formula; space group; system; functional; remark; result; experiment
2H beta-GaSe; -; Nb substituting for Se (NbSe), sublattice concentration 1/16; v2-sregTM; -; theoretical gap between filled and empty levels 0.161 eV; -
hafnium tantalum aluminum carbide Hf2Ta2AlC3; P63/mmc, No. 194; -; PET-OMAD-S (machine-learned potential); -; "elastic constant C44 161.6 GPa; Poisson's ratio (Hill average) 0.221"; -
Ta-Ga compound Ta5Ga3; -; (100) surface slab, t ≈ 10 Å, outermost Ga atoms replaced with Al; HSE06; -; density of states within about 0.2 eV of the Fermi level 0.564 states/eV per atom; -
Y2O3; R-3c; -; LDA; doubtful: it includes the strain energy of another functional's geometry; formation energy -3.91 eV per atom; Y2O3 (Ia-3): formation enthalpy = -1905.3 kJ/mol, or -3.9494 eV/atom (298 K)
hafnium zirconium tin sulfide HfZrSn2S8; I-4m2, No. 119; (100) facet, film 8.3 angstroms in thickness; r2SCAN; -; theoretical band gap 0.88 eV; -
wolframite InNbO4; -; Pb substituting for Nb (PbNb), sublattice concentration 1/4; PBEsol; -; "net spin moment of the cell 1 μB; largest spin moment on one atom 0.118 μB"; -
Mn-Fe-Ni compound MnFe2Ni; P3m1, No. 156; (11-20) facet, film 6.1 angstroms in thickness; PBEsol; doubtful; net magnetic moment 1.87 μB per atom; -
ZrSi2-type HfSi2; -; -; r2SCAN; -; density of states within about 0.4 eV of the Fermi level 0.253 states/eV per atom; -
BiLaO2Se; P21/m, No. 11; (010) facet, film 8.1 angstroms in thickness; PBEsol; -; electron affinity 2.11 eV; -
Ga6PAs5; P31m; neutral Ga vacancy (site 3 of 3), 36-atom cell, from the pure elements; r²SCAN+D3(BJ); doubtful; formation energy 3.58 eV; -
potassium copper oxide KCuO; I4/mmm, No. 139; Tl substituting for K (TlK), sublattice concentration 1/12; WC; -; substitution energy 1.58 eV; -
Hf3Ru2Pd; P4/mmm; (101) surface, 12.1 Å film; HSE06; -; work function 3.59 eV; -
Hg3Zn2Se2Te3; Cm; -; PET-OMAD-S (machine-learned potential); -; volume 29.2 Å³ per atom; -
Al15CdIn12Mg4Sr8; I-4m2, No. 119; -; r2SCAN; -; "lattice constant a 9.203 Å; lattice constant c 23.79 Å"; -
C2Co3O10Se2; C2/m, No. 12; -; HSE06; -; "theoretical widest gap near the Fermi level 3.445 eV; theoretical gap between filled and empty levels 3.445 eV; largest spin moment on one atom 2.745 μB"; -
La2PtAl; R3m; Sn substituting for Al, 1 in 8; rev-vdW-DF2; doubtful: it includes the strain energy of another functional's geometry; substitution energy 0.06 eV; -